First-principles data

tetragonal TaGe₂ (space group P4/nmm, tetragonal) / PBEsol+SOC (remark: doubtful: it includes the strain energy of another functional's geometry) / ΔE relative to P6222 106.6 meV per atom